Calculated properties

HSE06 hybrid DFT predicts that FePdP (iron palladium phosphide) (P4/nmm) has a magnetization M of 0.56 μ_B/atom.

PET-OMat-S (machine-learned potential) predicts that Mg₂ZrGeN₄ (P2/m) (remark: without LO-TO splitting) has a top zone-centre optical mode of 674 cm-1.

r2SCAN meta-GGA gives the Hf-Mn compound Hf₄Mn (Ibam) (under biaxial strain of +1% in the (001) plane) a magnetization M of 0.27 μ_B/atom.

HSE06 hybrid DFT gives Lu₂SiSe (R3̄m) a second-order elastic constant C33 of 129.8 GPa, a second-order elastic constant C44 of 60.12 GPa, a Voigt-Reuss-Hill Poisson ratio ν_VRH of 0.214, a longitudinal sound velocity v_l (polycrystalline) of 4.092 km s⁻¹, a transverse acoustic velocity v_T in polycrystalline form of 2.468 km s⁻¹ and a Debye temperature derived from elastic moduli of 284.1 K.

r2SCAN meta-GGA gives the Nb-Co-Cu compound Nb₂Co₃Cu (R3̄m) (under biaxial strain of +1% in the (101̄0) plane) an atomic volume of 12.8 Å³/atom.

HSE06 hybrid DFT gives BaMg₂P₂O₈ (P3̄) (under biaxial strain of -2% in the (0001) plane) a lattice parameter a of 5.226 Å, a lattice constant c of 8.248 Å, a crystallographic density D_x of 3.199 g/cm3, an average distance from each atom to its closest neighbor of 1.674 Å, a min. O–1NN distance of 1.506 Å and a largest O–ligand distance in the first coordination shell of 1.537 Å.

r2SCAN meta-GGA gives Hf₃Zr₂N₅ (hafnium zirconium nitride) (C2/m) an average of the 6 shortest interatomic distances from the Zr site of 2.315 Å.

DFT (PBEsol) predicts that the Ta-Cr compound Ta₇Cr₆ (R3̄m) has an atomic volume of 14.9 Å³/atom.